| Crystal | Symmetry | Case | Functional | Result | expt. |
|---|---|---|---|---|---|
| Ti$_{3}$Tc$_{2}$Pd intermetallic | P4/mmm, tetragonal | - | r2SCAN meta-GGA | crystallographic density D$_{x}$ 8.19 g cm⁻³; E$_{hull}$ (compound itself excluded from the hull) -19 meV/atom; cohesive energy E$_{c}$ 5.76 eV/atom; density of states at the Fermi level 0.34 per eV per atom | - |
| LiNdS$_{2}$ (lithium neodymium sulfide) | I4$_{1}$/amd, tetragonal | - | r2SCAN+rVV10 | crystallographic density D$_{x}$ 4.00 g cm⁻³; E$_{hull}$ (compound itself excluded from the hull) 40 meV/atom | - |
| Sc$_{4}$Zn$_{3}$Al intermetallic | R$\bar{3}$m, rhombohedral | - | r2SCAN meta-GGA | crystallographic density D$_{x}$ 4.47 g cm⁻³; E$_{hull}$ (compound itself excluded from the hull) -1 meV/atom; cohesive energy E$_{c}$ 3.44 eV/atom; density of states at the Fermi level 0.70 per eV per atom | - |
| CuMn$_{2}$O$_{5}$ (copper manganese oxide) | C2/c, monoclinic | - | r2SCAN+U | crystallographic density D$_{x}$ 5.44 g cm⁻³; E$_{hull}$ (compound itself excluded from the hull) 82 meV/atom | - |
| Sr$_{23}$Hf$_{4}$OsO$_{32}$ (strontium hafnium osmium oxide) | Cmmm, orthorhombic | - | r2SCAN meta-GGA | crystallographic density D$_{x}$ 5.58 g cm⁻³; E$_{hull}$ (compound itself excluded from the hull) 100 meV/atom; cohesive energy E$_{c}$ 5.80 eV/atom | - |
| Ti40Si32B | P2 | no spin | r2SCAN meta-GGA | crystallographic density D$_{x}$ 4.30 g cm⁻³; cohesive energy E$_{c}$ 5.49 eV/atom; density of states at the Fermi level 0.556 per eV per atom | - |
| Sc$_{5}$SbTe$_{4}$ | R$\bar{3}$m, rhombohedral | - | r2SCAN+rVV10 | crystallographic density D$_{x}$ 5.61 g cm⁻³; E$_{hull}$ (compound itself excluded from the hull) -1 meV/atom; cohesive energy E$_{c}$ 4.70 eV/atom; density of states at the Fermi level 0.60 per eV per atom | - |
| monoclinic zinc tungsten oxide | - | - | r2SCAN meta-GGA | crystallographic density D$_{x}$ 7.91 g cm⁻³; E$_{hull}$ (compound itself excluded from the hull) -54 meV/atom; cohesive energy E$_{c}$ 5.61 eV/atom | density 7.8 g/cm³ (experimental density) |
| ScGa$_{11}$Si$_{36}$C$_{36}$N$_{12}$ | Cm, monoclinic | - | r2SCAN meta-GGA | crystallographic density D$_{x}$ 3.97 g cm⁻³; E$_{hull}$ (compound itself excluded from the hull) 63 meV/atom; cohesive energy E$_{c}$ 5.98 eV/atom | - |
| Ga$_{4}$C$_{3}$ (gallium carbide) | R$\bar{3}$m, rhombohedral | nonmagnetic calculation | r2SCAN meta-GGA | crystallographic density D$_{x}$ 6.06 g cm⁻³; cohesive energy E$_{c}$ 4.42 eV/atom | - |
| Mg$_{2}$BiN (magnesium bismuth nitride) | R$\bar{3}$m, rhombohedral | - | r2SCAN meta-GGA | crystallographic density D$_{x}$ 6.41 g cm⁻³; E$_{hull}$ (compound itself excluded from the hull) 29 meV/atom; cohesive energy E$_{c}$ 3.24 eV/atom; density of states at the Fermi level 0.10 per eV per atom | - |
| CaGe7P10 | P1 | - | r2SCAN meta-GGA | crystallographic density D$_{x}$ 3.63 g cm⁻³; E$_{hull}$ (compound itself excluded from the hull) 72 meV/atom; cohesive energy E$_{c}$ 3.62 eV/atom | - |